First-principles data

| crystal | system | functional | remark | ΔE_TS relative to the clean surface (gas-phase reference for both) [eV] |
|---|---|---|---|---|
| Si2H6* → 2 SiH3* step on the Ni/Si-terminated NiSi(111) surface at a precoverage of 8.6 CO per nm² | 1.16 nm² cell | rev-vdW-DF2 | this method missed its lab check on clean surfaces' barriers; the saddle has no imaginary mode on a rigid slab; the surface itself rearranges; the layer rearranges into a higher form than its reference, and a lower one may exist; DFT didn't follow the whole path; it binds differently on the clean surface | 1.49 |
| decomposition of adsorbed Rh(acac)3 to adsorbed Rh(acac)2 and adsorbed acetylacetonate on the rhodium (111) surface precovered with 23.5 boron atoms per square nanometer | 1.57 nm² cell, acac: acetylacetonate | optB88-vdW//rev-vdW-DF2 | the same calculation in rev-vdW-DF2 missed its lab check on clean surfaces' barriers; the layer has a lower arrangement that the search missed; the surface itself rearranges; the search may have missed a lower arrangement of the layer; DFT didn't follow the whole path; it binds differently on the clean surface; the clean surface's value is doubtful | 0.82 |
| CH3CH(CH3)OH* → CH3C(CH3)OH* + H* on Cp-precovered Ir(111) (1.9 Cp/nm²) | 1.61 nm² cell | r2SCAN+rVV10//rev-vdW-DF2 | the same calculation in rev-vdW-DF2 missed its lab check on clean surfaces' barriers; the layer has a lower arrangement that the search missed; it binds differently on the clean surface; the clean surface's cell may differ in width | 0.16 |
| the reaction TiCpCl3* → TiCpCl2* + Cl* on Al-terminated γ-TiAl(110) precovered with 7.3 CH3 per nm² | 1.37 nm² cell | optB88-vdW//rev-vdW-DF2 | the same calculation in rev-vdW-DF2 missed its lab check on clean surfaces' barriers; the surface itself rearranges; counts from the reactant's rearranged layer; the clean surface's value is doubtful | 0.93 |
| HF* → F* + H* on Si-terminated Mo3Si(110) with 8.9 F/nm² preadsorbed | 1.35 nm² cell | rev-vdW-DF2 | this method missed its lab check on clean surfaces' barriers; the surface itself rearranges; it binds differently on the clean surface | -0.05 |
| the reaction Si3H8* → SiH3SiH2SiH2* + H* on Si-terminated CoSi2(111) precovered with 0.7 iPr-dad per nm² | 1.49 nm² cell, iPr-dad: 1,4-diisopropyl-1,4-diazabutadiene | r2SCAN+rVV10//rev-vdW-DF2 | the same calculation in rev-vdW-DF2 missed its lab check on clean surfaces' barriers; the clean surface's cell may differ in width; the clean surface's value is doubtful | 0.04 |
| the reaction SiH3CH3* → CH3* + SiH3* on Ru/Si-terminated CsCl-type RuSi(110) precovered with 13.4 O per nm² | 0.97 nm² cell | RPBE//rev-vdW-DF2 | the layer has a lower arrangement that the search missed; the surface itself rearranges; counts from the reactant's rearranged layer; the top may be too high, as its layer is in a higher form than the reactant's; may include a further rebuilding of the surface; it binds differently on the clean surface | 4.23 |
| SiF4(ads) → SiF3(ads) + F(ads) on Si-terminated IrSi(011), axes b < a < c, at an Si precoverage of 15.3 nm⁻² | 1.57 nm² cell | RPBE//rev-vdW-DF2 | the surface itself rearranges; the layer is metastable; DFT didn't follow the whole path; it binds differently on the clean surface | 0.12 |
| the reaction CH3OH* → CH2OH* + H* on Ru(0001) precovered with 2.5 acac per nm² | 1.59 nm² cell, acac: acetylacetonate | rev-vdW-DF2 | this method missed its lab check on clean surfaces' barriers; the barrier may be too high, as the path starts above the reactants' lowest state; the clean surface's cell may differ in width | 0.43 |
| breakdown of Mo(CO)2* into Mo(CO)* and CO* on an Mo(110) surface carrying a preadsorbed C layer of 11.6 atoms per nm² | 1.12 nm² cell | rev-vdW-DF2 | this method missed its lab check on clean surfaces' barriers; the layer has a lower arrangement that the search missed; the surface itself rearranges; counts from the reactant's rearranged layer; the search may have missed a lower arrangement of the layer; may include a further rebuilding of the surface; the clean surface's value is doubtful | -0.01 |
| surface reaction of adsorbed Si2H6 with adsorbed F, giving adsorbed SiH3SiH2 and HF, on Si-terminated tetragonal WSi2(112) carrying 14.5 pre-adsorbed F per nm² | 1.24 nm² cell | RPBE//rev-vdW-DF2 | the layer has a lower arrangement that the search missed; the surface itself rearranges; the layer rearranges into a higher form than its reference, and a lower one may exist; may include a further rebuilding of the surface | 2.56 |
| the reaction Ni(CH2CHCH2)(Cp)* → Ni(CH2CCH2)(Cp)* + H* on Ni-terminated δ-Ni2Si(100) (axes b < a < c) precovered with 7.6 H per nm² | 1.05 nm² cell | optB88-vdW//rev-vdW-DF2 | the same calculation in rev-vdW-DF2 missed its lab check on clean surfaces' barriers; the surface itself rearranges; the layer rearranges into a higher form than its reference, and a lower one may exist; only an estimate, as no saddle converged; it binds differently on the clean surface | 0.66 |
| the reaction Al(CH3)3* → Al(CH3)2* + CH3* on Al/Sc-terminated Al3Sc(111) precovered with 2.5 acac per nm² | 2.03 nm² cell, acac: acetylacetonate | rev-vdW-DF2 | this method missed its lab check on clean surfaces' barriers; the layer rearranges into a higher form than its reference, and a lower one may exist; it binds differently on the clean surface; the clean surface's cell may differ in width | 0.57 |
| the reaction Al(CH3)2Cl* → Al(CH3)2* + Cl* on Al/Ni-terminated NiAl(110) precovered with 3.0 Me-amd per nm² | 1.64 nm² cell, Me-amd: N,N'-dimethylacetamidinate | RPBE//rev-vdW-DF2 | it binds differently on the clean surface; the clean surface's cell may differ in width | 3.29 |
| surface reaction SiH3CH3* → CH3* + SiH3* on CoSi(100) (Co/Si termination) precovered with 0.6 iPr-dad/nm² | 1.56 nm² cell, iPr-dad: 1,4-diisopropyl-1,4-diazabutadiene | optB88-vdW//rev-vdW-DF2 | the same calculation in rev-vdW-DF2 missed its lab check on clean surfaces' barriers; the barrier may be too high, as the path starts above the reactants' lowest state; the clean surface was searched harder than the layer; the clean surface's value is doubtful; the clean surface's cell may differ in width | 0.18 |
| reaction SiH3N(CH3)2* → N(CH3)2* + SiH3* on Si-terminated C54-TiSi2(111) precovered with 8.8 Si per nm² | 1.36 nm² cell | r2SCAN+rVV10//rev-vdW-DF2 | the same calculation in rev-vdW-DF2 missed its lab check on clean surfaces' barriers; it binds differently on the clean surface; the clean surface's value is doubtful | 0.34 |